Calculated properties

monoclinic HfO2, Al–Cu complex (Al_{Hf}–Cu_{i}), charge -1, spin 1/2, about C1 symmetry, nucleus: Hf with 7 O at 2.04 to 2.27 Å, 4.53 Å from the atom with the most spin
functional: HSE
remark: hardly checked against measurements for such a metal; this charge is never the stable one; the orbital term is left out, and may be large; the isotropic part lacks core polarization
hafnium-177 hyperfine interaction tensor eigenvalue closest to zero: 34.2 MHz
principal component of A(¹⁷⁷Hf) with the second-largest magnitude: 34.9 MHz
¹⁷⁷Hf A-tensor eigenvalue of largest magnitude: 37.4 MHz

adsorbed RuO4 on fluorinated bixbyite-phase Y2O3(111) with a bridging F density of 3.1 nm⁻², molecular adsorption, coverage 0.52 nm⁻²
functional: HSE06-D3//r²SCAN+rVV10
remark: not checked against measurements
adsorption energy (negative if bound): -1.08 eV

OH-terminated α-cristobalite SiO2(101) with 4.9 single Si-OH groups per nm², band of the bend of OH bonded to Hf and Si (the higher in wavenumber of 2 such; one mode per cell) at the reacting site after the step Ta-O-H* + HfCl4 → Ta-O-HfCl3* + HCl (earlier: TaCl5 binds at O-H and loses Cl as HCl, then H2O replaces the grafted group's Cl with OH, releasing HCl (four times)), supercell cross-section 1.6 nm²
functional: rev-vdW-DF2
remark: such values missed their lab check in r2SCAN+rVV10; the product may have lower forms
harmonic wavenumber: 1037 1/cm

InGaZnO4 [P2/m], Sn–Zn complex (SnGa–ZnGa), Ga and Zn ordered in rows, charge +1, spin 1/2, about C1 symmetry, nucleus: Zn with 4 O at 1.93 to 1.97 Å, 2.54 Å from the atom with the most spin
functional: r²SCAN on HSE06 geometries
CQ(⁶⁷Zn): -5.53 MHz
atomic spin population (Voronoi partitioning): 0.025 electrons

H-passivated 2×1 Si(100) surface with each dimer atom capped by a single H, one impact of a neutral 25 eV Ar atom, normal incidence aimed 0.35 Å from H and 0.28 Å from Si, the first 1.4 Å above the top and the second at the top, slab at 0 K, host's highest atom as depth zero with negative values above it
functional: r²SCAN molecular dynamics
remark: one trajectory, not a mean
increase in potential energy at t = 518.5 fs: 12.61 eV

quartz-type GeO2, Y atom occupying a Ge lattice site (YGe), charge +2, spin 3/2, about C1 symmetry, nucleus: O with 2 Ge at 1.75 Å, 5.13 Å from the atom with the most spin
functional: PBEsol on HSE06 geometries
remark: a lower, rearranged state exists; a state with opposed spins is lower; the ground state is unsure
¹⁷O hyperfine coupling (Axx + Ayy + Azz)/3: -0.94 MHz
axial component of the ¹⁷O hyperfine tensor, (A∥ − A_iso)/2: -3.43 MHz
¹⁷O quadrupolar coupling constant CQ: -6.89 MHz
atomic spin population (Voronoi partitioning): 0.064 electrons

wurtzite GaN, In–Mn complex (InGa–MnGa), charge 0, spin 2, about Cs symmetry, nucleus: Ga with 4 N at 1.93 to 1.96 Å, 3.23 Å from the atom with the most spin, mean of 2 alike
functional: PBEsol on HSE06 geometries
e²qQ/h for ⁶⁹Ga: -6.51 MHz
atomic spin population (Voronoi partitioning): 0.015 electrons

the aqueous conversion of [Mg(C4H5O6)(H2O)5]⁺ (octahedral, singlet, ligand bound by 1 carboxyl O, protonated at alcohol O ×2 and carboxyl O) to [Mg(C4H5O6)(H2O)4]⁺ (octahedral, singlet, ligand bound by 1 alcohol OH and 1 carboxyl O, protonated at alcohol O, carboxyl O and coordinated alcohol O), balanced by liquid water; ligand, in any protonation state: L-tartrate
functional: PBE0-D3(BJ)/SMD//B3LYP-D4 with no outer waters
remark: not checked against measurements
ΔG⦵ at 25 °C: -2.9 kJ mol⁻¹